formula & symmetry & functional & remark & result \\
\hline
MnPS₄ & P1̄ & r²SCAN+rVV10 & - & nearest neighbours (P–S) 2.04 Å; nearest neighbours (Mn–S) 2.33 Å \\
AlAuFe₂ & P4mm & r2SCAN meta-GGA & - & reflectance (450 nm) 51 %; reflectance (550 nm) 54 %; reflectance (633 nm) 53 %; reflectance (650 nm) 52 % \\
Ba₇O₂Sb₃ & I4/mmm & r²SCAN+rVV10 & - & states at the Fermi level 0.40 per eV per atom \\
Ti2Br3Cl3 & Pm & HSE06 hybrid DFT & - & calculated least direct gap 2.47 eV \\
CsO₈RuS₂ & R3̄ & HSE06 hybrid DFT & - & sizes of the largest moments within atomic spheres (Ru) 0.66 μB \\
VAuGa & P4/nmm & r2SCAN meta-GGA & With all its spins parallel, the crystal lies 29 meV per spin above this order in r2SCAN, which is far less than in the model. So its spins don't follow the model, and none of these values can be relied on & mean spins with what they induce (V) 1.48 μB \\
Ni7Al12 & P-1 & r2SCAN meta-GGA & - & electrons per atom (filled shells, Ni 3d) 8.9; band centre from the Fermi level (filled shells, Ni 3d) -2.68 eV; electrons per atom (filled shells, Al 3p) 2.3; band centre from the Fermi level (filled shells, Al 3p) -4.61 eV \\
AgCuTi₄ & P4/mmm & r2SCAN meta-GGA & - & width of hyperbolic range 0.00 eV; mean interband ε2 from 800 to 2500 nm 39 \\